1. monoclinic Al₄PbTi₁₁O₂ in Pm, monoclinic, near configuration: DFT-r2SCAN minimum Pb–Pb separation 3.009 Å
2. Rh8PbGe5Si2 in Pm, far pair: DFT-r2SCAN minimum Pb–Pb separation 5.657 Å